Computed values

Zr3C2 (space group P-3m1), under biaxial strain of +1.5% in the (11-20) plane by DFT (PBEsol) → electronic DOS in a window of about ±0.2 eV centered on the Fermi energy 0.483 states/eV per atom, strain energy 6.399 meV atom⁻¹, mean in-plane normal stress in the tension-positive convention 4.398 GPa
ZnRhF6 (space group R-3), +0.8% biaxial strain in the (0001) plane by DFT (PBEsol) → volume per atom 12.4 A^3/atom
BeHg5Se4Te2 (space group P3m1) by PET-OMAD-S (machine-learned potential) → bulk modulus B 48 GPa
K2Ag2Cd2SeS3 (space group P1) by vdW-DF3-opt2 (remark: doubtful: it includes the strain energy of another functional's geometry) → ΔEf -0.71 eV per atom
Ta2VN3 (space group P63/mmc) by r2SCAN+SOC → ΔEf -1.08 eV per atom
BaBi2Al2O7 (space group R32), under biaxial strain of +1.5% in the (0001) plane, other dimensions fixed by hybrid DFT (HSE06) → avg. NN distance rNN 1.900 Å, minimum distance from Bi to its nearest neighbors 2.064 Å, distance from Bi to its farthest first-shell neighbor 2.064 Å
ZrTiSe3S3 (space group Pm) by r2SCAN+D3(BJ)-ATM → ΔEf -1.22 eV per atom
AlW3 (space group P4/mmm) by LAK → volume per atom 16.0 A^3/atom
BSi2As (space group I-42d) by MACE-MPA-0 (machine-learned potential) → Voigt–Reuss–Hill shear modulus 43.45 GPa, Hill Young's modulus EH 110.1 GPa, elastic stiffness constant C11 114.0 GPa, elastic stiffness constant C12 55.31 GPa, elastic stiffness constant C13 60.96 GPa, elastic stiffness constant C33 127.9 GPa
Mg3CdO4 (space group P3m1) by DFT (r2SCAN) (remark: without LO-TO splitting) → ω_max(Γ) 667 cm⁻¹
FeIr5 (space group Cmmm), +2.4% [100] uniaxial strain by optB88-vdW → electronic DOS in a window of about ±0.4 eV centered on the Fermi energy 1.086 states/eV per atom, largest local magnetic moment (spin contribution) 2.491 μ_B
corundum V2O3, under biaxial strain of +2% in the (11-20) plane, other dimensions fixed by PET-OMat-S (machine-learned potential) (remark: doubtful: it relaxed to a cell whose proportions differ from the given one's by over 8%) → strain energy 10.74 meV atom⁻¹, mean in-plane normal stress in the tension-positive convention 7.633 GPa